Simulation summary

## gaseous SiFCl2I, name: dichlorofluoroiodosilane
PBE0-D3(BJ)//ωB97X-D3(BJ) results
vertical ionization energy: 10.19 eV
adiabatic ionization energy: 9.85 eV

## gas-phase reaction GeH3F → GeH2 + HF
transition-state theory on ωB97M-V//PBE0-D3(BJ) results
remark: not checked against measurements
log10 of the high-pressure rate constant in s⁻¹ (200 °C): -14.0
log10 of the high-pressure rate constant in s⁻¹ (300 °C): -9.1
log10 of the high-pressure rate constant in s⁻¹ (400 °C): -5.6

## amorphous InGaZnO4 with a low mass density of 5.24 g cm⁻³, O atom (bonded to 1 In, 2 Ga and 1 Zn; 3.18 Å from the defect) at interstitial H (charge -1; as a hydroxyl; nearest metals Ga at 2.4 Å, Zn at 2.8 Å, In at 2.9 Å, Ga at 3.0 Å and Ga at 3.2 Å)
DFT-r2SCAN results
remark: not checked against measurements; a learned potential made the glass; it may ionize in a larger cell; metals trap two of the electrons, and in HSE06 such forms are almost never as stable as charge +1; includes a lasting rearrangement of the glass; without the cell's charged background, about 0.2 eV higher per unit of positive charge; with the core hole its sign may differ
initial-state O 1s binding-energy shift (relative to its element's mean in the defect-free film): -0.68 eV
initial-state O 1s binding-energy shift (relative to the same atom without the defect): -0.19 eV

## hydrogen-terminated silicon (100)-(2×1) with singly capped dimer atoms and 5.1 × 10¹⁴ cm⁻² of fluorine in place of hydrogen, recoil ejection of F from the surface, single recoil event of 6.846 eV, outermost F knocked outward at 0° to the surface normal, 1 F-Si bond to the substrate, 1.18 nm² supercell at 0 K
r2SCAN molecular dynamics results
kinetic energy of the F along the normal (at 6.76 fs): 5.19 eV
kinetic energy of the F along the normal (at 14.92 fs): 3.26 eV
kinetic energy of the F along the normal (at 23.92 fs): 2.02 eV
kinetic energy of the F along the normal (at 35.92 fs): 1.27 eV
kinetic energy of the F along the normal (at 52.42 fs): 0.84 eV

## cyclo-C(O)CH2CHCHCHCHCHCH_ads at the Cu(111) surface
detailed balance with unit sticking on optB88-vdW//rev-vdW-DF2 results
remark: the same calculation in rev-vdW-DF2 missed its lab check on binding energies
log10 of the desorption rate constant in s⁻¹ (200 °C): 6.7
log10 of the desorption rate constant in s⁻¹ (300 °C): 8.7
log10 of the desorption rate constant in s⁻¹ (400 °C): 10.1

## AlCl/Ru(0001) adsorption system
optB88-vdW//rev-vdW-DF2 results
remark: the same calculation in rev-vdW-DF2 missed its lab check
adsorption energy (negative if bound): -3.00 eV
formation energy (against Al(s), HCl(g) and H2(g)): -2.80 eV

## D022 Al3Hf, TiAl3 prototype, Pearson symbol tI8
r2SCAN + SOC results
remark: not checked against measurements
ballistic conductance per area (across the (001) plane): 0.468 ×10¹⁵ S/m²
ballistic conductance per area (across the (100) plane): 0.514 ×10¹⁵ S/m²
ballistic conductance per area (across the (110) plane): 0.460 ×10¹⁵ S/m²
ballistic conductance per area (across the (101) plane): 0.508 ×10¹⁵ S/m²
ballistic conductance per area (across the (111) plane): 0.467 ×10¹⁵ S/m²
ballistic conductance per area (mean over all planes): 0.488 ×10¹⁵ S/m²

## LiRhAl2 in Fm-3m, No. 225, structure optimized with r2SCAN
DFT-r2SCAN results
mean Fermi velocity: 9.22 ×10⁵ m/s

## La substituting for Hf at the 180° domain wall on (110) in ferroelectric orthorhombic (Pca2_1) Hf0.5Zr0.5O2, with the tetragonal pattern reversed and the polar layers in register, cations ordered in planes that alternate along c, charge -1, defect at (0, 0, 0) of the non-polar parent's cell, one defect per 74 Å² of wall, wall moving with oxygen crossing the cation plane
r2SCAN+rVV10 results
remark: not checked against measurements; the wall slides freely from some places; depends on the cell's width; uncorrected for its images' field, which can attract the wall
highest overall climb for the wall to pass the defect (easier direction): 0.415 eV
highest overall climb for the wall to pass the defect (harder direction): 0.470 eV

## bare RuAl(110), surface Ru atom (bonded to 6 Al and 4 Ru, and to Cl of the adsorbate; level with the adsorbate-free surface's top heavy atom; one of 2 alike) beside reacted HfCl4 (split into Cl3Hf (on Al and Ru) and Cl (on Al and Ru)), coverage 1.00 per nm²
r2SCAN ΔSCF on r2SCAN+rVV10 geometries results
remark: its lab check passed, but had no case like this; other products may be lower
core-level Ru 3d5/2 binding-energy shift (relative to the substrate's own line): -0.03 eV
initial-state part of the Ru 3d5/2 shift (relative to the substrate's own line): 0.10 eV
final-state (screening) part of the Ru 3d5/2 shift (relative to the substrate's own line): -0.13 eV

## polar Pca2₁ phase of HfO2 with 6.25 cat.% La and compensating vacancies on 1.56% of O sites, (001) layer biaxially strained by -2%, one Hf30La2O63 quasirandom cell, no configurational averaging
HSE06 on r2SCAN+rVV10 geometries results
remark: not checked against measurements
calculated band gap (counting any defect levels): 5.13 eV

## the reaction CH3C(O)CHC(CH2)O* + O* → CH2C(O)CHC(CH2)O* + OH* on Mo(111)
rev-vdW-DF2 results
remark: this method missed its lab check
activation barrier from the separately adsorbed reactants: 0.70 eV

## BCl3 on the bare GaN(10-10) surface, non-dissociative adsorption, θ = 1.01 nm⁻²
rev-vdW-DF2//r2SCAN+rVV10 results
remark: not checked against measurements; at best metastable, as a reacted form is lower in r2SCAN+rVV10
adsorption energy (negative if bound): -0.50 eV

## amorphous In-Ga oxide (In:Ga = 3:1), Ga atom (bonded to 5 O; 3.93 Å from the defect) at an O vacancy holding one H (charge -1; as H on metal; the missing O was bonded to 3 In and 1 Ga; nearest metals In at 2.0 Å, Ga at 2.1 Å, In at 2.5 Å, In at 3.3 Å and In at 3.6 Å)
DFT-r2SCAN results
remark: such values missed their lab check; a learned potential made the glass; it may ionize in a larger cell; metals trap two of the electrons, and in HSE06 such forms are almost never as stable as charge +1; includes a lasting rearrangement of the glass
quadrupole coupling C_Q of ⁷¹Ga: -8.1 MHz
field-gradient asymmetry η: 0.70

## monoclinic HfO2 in P2_1/c, No. 14, substitutional S impurity at the O site (S(O)), on O bonded to 3 Hf at 2.08 Å on average, magnetization 0 μB per cell at charge +6 and 1 μB per cell at charge +5, not the lowest-energy form at charge +6
HISS results
remark: it has rearranged away from the named sites; the same atoms are lower as another defect; one charge is never the lowest (negative U); an unsure charge correction; this method missed its lab check
transition level above valence band (+6/+5): 1.65 eV
transition level below conduction band (+6/+5): 4.92 eV

## wurtzite-structure AlN with 25% of its cation sites occupied by Sc, (0001) film, in-plane biaxial strain +1%, a single quasi-random Al36Sc12N48 configuration, best (lowest) unconstrained path found for reversing P in 48 f.u.
HSE06 on r2SCAN+rVV10 geometries results
remark: not checked against measurements
switching barrier: 68.6 meV per formula unit

## amorphous indium gallium zinc oxide with an atomic ratio of In:Ga:Zn = 1:3:6, O atom (bonded to 1 In and 3 Zn; 3.08 Å from the defect) at an O vacancy holding one H (charge +1; as H on metal; the missing O was bonded to 1 Ga and 3 Zn; nearest metals Zn at 1.7 Å, Zn at 1.9 Å, Zn at 2.2 Å, Ga at 2.9 Å and Zn at 2.9 Å)
HSE06 on r2SCAN geometries results
remark: such values missed their lab check; a learned potential made the glass
quadrupole coupling C_Q of ¹⁷O: 2.23 MHz

## gaseous [W(OMe)5]2
r2SCAN-D4//PBE0-D3(BJ) results
remark: a ground state's spin is unsure
energy of the singlet relative to the triplet: -59.6 kJ/mol

## gas-phase dissociation ZrCp(NH2)2 → Zr(NH2)2 + Cp
PBE0-D3(BJ)//ωB97X-D3(BJ) results
remark: not checked against measurements; a ground state's spin is unsure
bond dissociation energy at 0 K: 4.54 eV

## amorphous-phase In2O3, In atom (bonded to 5 O at 2.05 to 2.34 Å), pristine structure from quench run 2
r2SCAN with semicore states results
remark: such values missed their lab check, which had only other elements; a learned potential made the glass
quadrupole coupling C_Q of ¹¹⁵In: -301 MHz

## a-Si3N4 with 4.3 NH2/nm² and 4.3 NH/nm², HfCl4 adsorbed on a full inhibitor layer of benzotriazole (bound by benzotriazole + NH2* → C6H4N3* + NH3; 3.4 per nm²), 1.16 nm² surface unit cell, gas-phase pressure of 10 Pa
transition-state theory on r2SCAN+rVV10 results
remark: not checked against measurements; one patch of a glass that a learned potential made; the slab has a lower form; with estimated vibrations
log10 of the equilibrium fractional coverage by the intact molecule, ignoring reactions (250 °C): -7.1

## wurtzite GaN with Gd on 16.7% of the cation sites, (0001) film at +2% biaxial strain, one quasi-random Ga40Gd8N48 cell
DFT-r2SCAN results
remark: the same calculation in HSE06 missed its lab check; 4f levels left out
calculated band gap (counting any defect levels): 1.99 eV

## a-GaZnO (Ga:Zn = 2:1), Ga atom (bonded to 4 O; 3.87 Å from the defect) at interstitial H (charge -1; as a hydroxyl; nearest metals Ga at 2.5 Å, Ga at 2.5 Å, Zn at 2.9 Å, Ga at 3.0 Å and Ga at 3.2 Å)
LAK on r2SCAN geometries results
remark: such values missed their lab check; a learned potential made the glass; metals trap two of the electrons, and in HSE06 such forms are almost never as stable as charge +1; includes a lasting rearrangement of the glass
quadrupole coupling C_Q of ⁷¹Ga: 16.2 MHz

## gas-phase dissociative ionization e⁻ + SiH3(OSiMe3) → SiH2(OSiMe3)⁺ + H + 2 e⁻
CCSD(T)//ωB97X-D3(BJ) results
remark: not checked against measurements
thermochemical threshold energy at 0 K: 10.63 eV

## IrAl in Pm-3m, No. 221, native Al interstitial (Al(i)), near-⟨110⟩ Al-Ir split interstitial on the Ir site
PBEsol + dilute-defect thermodynamics with r2SCAN vibrations results
remark: not checked against measurements; pairs of vacancies form at almost no cost in this crystal
log10 of the equilibrium concentration per lattice site at 400 °C (stoichiometric crystal): -58.8
log10 of the equilibrium concentration per lattice site at 400 °C (0.2 at.% excess Al): -58.1
log10 of the equilibrium concentration per lattice site at 400 °C (0.2 at.% excess Ir): -59.5

## amorphous SiO2 with 4.1 OH per nm², reaction [C5H9O2]* + Ru(tmm)(CO)3 → [C5H9O2]Ru(tmm)(CO)2* + CO (Ru(tmm)(CO)3 = tricarbonyl(trimethylenemethane)ruthenium) at a full inhibitor layer of pivalic acid (bound by tBuCOOH + OH* → C5H9O2* + H2O; 2.8 per nm²), less one molecule per cell,, 1.45 nm² cell, gas at 10 Pa
transition-state theory on HSE06-D3(BJ)//r2SCAN+rVV10 results
remark: not checked against measurements; an unconfirmed saddle; one patch of a glass that a learned potential made; the slab has a lower form; with estimated vibrations
Arrhenius activation energy of the reaction from the adsorbed state (250 °C): 1.78 eV
log10 of the rate constant of the reaction from the adsorbed state in s⁻¹ (250 °C): -4.3
log10 of the reverse rate constant in s⁻¹ (250 °C): 10.8
log10 of the reaction probability per collision (250 °C): -15.7

## silicon adlayer on silicon-terminated Mo3Si(110), 1.35 nm² of surface per periodic cell
rev-vdW-DF2 results
work function (8.9 per nm²): 4.97 eV
mean Bader charge per adsorbate (8.9 per nm²): -0.05 e
work function (11.8 per nm²): 4.67 eV
mean Bader charge per adsorbate (11.8 per nm²): -0.04 e
work function (14.8 per nm²): 4.70 eV
mean Bader charge per adsorbate (14.8 per nm²): -0.03 e

## monoclinic HfO2(010) between W(110) electrodes, Hf atom (bonded to 6 O at 1.99 to 2.31 Å; 3.1 Å into the monoclinic HfO2(010) from the electrode's outer plane) in a stack
r2SCAN ΔSCF results
remark: atoms' shifts narrowly missed their lab check; one small model of the interface; a final state screened by an electron from the metal, up to 1 eV under the poorly screened one; the oxide's binding energies are probably too high
difference of the Hf 4f binding energy from that of gaseous HfF4 (the solid's counted from the Fermi level, and the gas's from the vacuum level): -8.85 eV

## amorphous indium gallium zinc oxide with an atomic ratio of In:Ga:Zn = 1:3:2, In atom (bonded to 5 O and 1 H; to 6 O without the defect; 2.00 Å from the defect) at an O vacancy holding two H (charge +2; as one H on metal and a hydroxyl; the missing O was bonded to 2 In and 1 Ga; nearest metals Ga at 1.9 Å, In at 2.1 Å, In at 2.2 Å, Ga at 3.2 Å and Ga at 3.2 Å)
DFT-r2SCAN results
remark: not checked against measurements; a learned potential made the glass; without the cell's charged background, about 0.2 eV higher per unit of positive charge; with the core hole its sign may differ
initial-state In 1s binding-energy shift (relative to its element's mean in the defect-free film): 0.87 eV
initial-state In 1s binding-energy shift (relative to the same atom without the defect): 0.67 eV

## gaseous ZnCl2(PH3)⁺, doublet, in loosely held pieces, cation of: dichloro(phosphine)zinc
ωB97X-D3(BJ) results
remark: DFT may falsely share the charge between the ion's pieces
Hirshfeld charge on the Zn atom: 0.64 e
least positive Hirshfeld charge on one Cl atom: -0.20 e
most positive Hirshfeld charge on one Cl atom: -0.08 e
Hirshfeld spin population on the Zn atom: 0.01
lowest Hirshfeld spin population on one Cl atom: 0.00
highest Hirshfeld spin population on one Cl atom: 0.26

## gas-phase reaction SiH3(OEt) → SiH3(OH) + C2H4
r2SCAN-D4//PBE0-D3(BJ) results
remark: not checked against measurements
reaction enthalpy at 298 K: 64.0 kJ/mol

## amorphous indium gallium zinc oxide with an atomic ratio of In:Ga:Zn = 1:1:2, Ga atom (bonded to 4 O; 3.60 Å from the defect) at interstitial H (charge -1; as H on metal; nearest metals Zn at 1.7 Å, In at 1.9 Å, Ga at 2.9 Å, Zn at 3.4 Å and Zn at 3.5 Å)
DFT-r2SCAN results
remark: such values missed their lab check; a learned potential made the glass; usually not the lowest form at this charge; the sign means little, as η is near 1
quadrupole coupling C_Q of ⁷¹Ga: 10.0 MHz
field-gradient asymmetry η: 0.98